| crystal | symmetry | system | theory | remark | substitution energy [eV] |
|---|---|---|---|---|---|
| Sr2MgCu3As4 | C222 | Mn substituting for Cu (5-fold site), 1 in 9 | r2SCAN+rVV10 | doubtful: it includes the strain energy of another functional's geometry | -0.09 |
| Cd$_{4}$Mg$_{3}$S$_{6}$Se | Cm | In replacing Cd (In$_{\mathrm{Cd}}$) (site 1 of 4), 1/8 substitution | HSE06 | - | 1.36 |